Simulation summary

Compound, Case, Functional, Remark, Result
gaseous SnH3(NEt2)⁻, "doublet, anion of: (diethylamido)trihydridotin", ωB97X-D3(BJ), the ion is at best metastable, maximum Hirshfeld spin population (α − β) of one monoatomic hydrogen ligand on the central tin 0.18; Hirshfeld spin population of the diethylamido group 0.29
gaseous SnH3(OiPr)⁻, "doublet, anion of: trihydrido(isopropoxo)tin", ωB97X-D3(BJ), -, maximum Hirshfeld spin population (α − β) of one monoatomic hydrogen ligand on the central tin 0.18; Hirshfeld fragment spin of the propan-2-olato ligand 0.20